Sc2HfC2Bi2 (R-3m); r²SCAN+D4; E_form: -0.74 eV atom⁻¹
Ag2GaAlO4 (P-3m1); r2SCAN meta-GGA; compression modulus: 167 GPa
NdGaCl4 (I41/amd); HSE06 hybrid DFT (remark: 4f levels left out); calculated bandgap energy: 3.85 eV
Hf3Nb2Si3 (P63/mcm); r2SCAN meta-GGA; V/N: 17.4 Å^3/atom
NiMnO2 (R-3m); r2SCAN meta-GGA; net spin moment: 0.00 Bohr magnetons per atom
NbN (niobium(III) nitride) (P-62m), (10-11) facet; the study of adsorption in HSE06 (starting from r²SCAN's structures); ΔE_H* (HSE06): -0.93 eV
Ti4Fe6CoAl (P-3m1); r2SCAN meta-GGA; modulus of rigidity (G): 82 GPa; E-modulus: 205 GPa
HgZn2Si3As6 (I212121); r2SCAN meta-GGA; V/N: 22.3 Å^3/atom
CsBO2 (caesium metaborate) (R-3c); r2SCAN meta-GGA; density: 3.86 g/cm3; energy above the convex hull of competing phases: -54 meV atom⁻¹; atomization energy per atom: 5.57 eV atom⁻¹ [observed: CsBO2 (cubic): density 3.7 g/cm³ (approximate)]
InAlGeO5 (Pbam); r2SCAN meta-GGA; density: 5.97 g/cm3; atomization energy per atom: 5.27 eV atom⁻¹
Zn6Ti13O32 (R3); HSE06 hybrid DFT; calculated bandgap energy: 4.85 eV
Co2Rh (Cmcm); r2SCAN meta-GGA; largest atomic magnetic moment: 2.08 Bohr magnetons; spontaneous magnetization: 1.55 T; spin polarization ratio at the Fermi energy (absolute value): 69 %; lowest energy among non-FM spin configurations, referenced to FM: 172 meV per magnetic atom
RbZnP (P63/mmc); r²SCAN+rVV10; modulus of rigidity (G): 30 GPa; E-modulus: 72 GPa
V4GaC3 (P63/mmc); r2SCAN meta-GGA; modulus of rigidity (G): 174 GPa; E-modulus: 420 GPa
K6Pd3Br4Cl8 (Amm2); G0W0 with spin-orbit coupling; calculated bandgap energy: 3.73 eV
BaCaNi3Ge2 (Pmma); r2SCAN meta-GGA; V/N: 20.0 Å^3/atom